GaScIn2N4 (Cm) / DFT-r2SCAN / mean In-site bond distance (CN = 6): 2.290 Å
Li₂YInSeS₃ (Pm, no. 6) / DFT-r2SCAN / mean In-site bond distance (CN = 6): 2.697 Å
In₂SSe₂ (C2/m, no. 12) / DFT-r2SCAN / mean In-site bond distance (CN = 6): 2.743 Å